tungsten carbide in P-6m2, zirconium impurity atoms dissolved, rich limits set by the pure elements or spontaneous vacancies, ignoring other compounds
functional: RPBE on r²SCAN geometries
remark: the same calculation in r2SCAN missed its lab check; may not be converged with the cell's size; this route is in doubt
equilibrium activation energy of diffusion by W vacancies, from its most stable site (W-rich): 9.21 eV
equilibrium activation energy of diffusion by W vacancies, from its most stable site (C-rich): 8.81 eV